With DFT-r2SCAN, we obtain for thorium rhodium silicide (ThRhSi) (I4_1md) (element: H) a mean hydrogen binding energy in the H-filled host of 0.39 eV.

Calculations on C15 Laves phase BaPt2 (element: H) with DFT-r2SCAN yield a mean hydrogen binding energy in the H-filled host of 0.09 eV.

With DFT-r2SCAN, we obtain for the U-Ir-Zn compound UIrZn (P-62m) (element: H) a mean hydrogen binding energy in the H-filled host of 0.09 eV.

With DFT-r2SCAN, we obtain for the Tm-Rh-Ir compound Tm8Rh3Ir5 (Pm-3m) (element: H) a mean hydrogen binding energy in the H-filled host of 0.26 eV.

Calculations on the Ca-Pd-Al compound CaPdAl2 (Cmcm) (element: H) with DFT-r2SCAN yield a mean hydrogen binding energy in the H-filled host of 0.26 eV.